Calculated properties

Calculations on a (0001)-oriented surface of rhombohedral NiCoCrNbO6 (space group R-3, #148) (slab: large) with the study of adsorption in HSE06 (starting from r2SCAN+rVV10's structures) yield an adsorption energy of CO by HSE06 of -0.81 eV.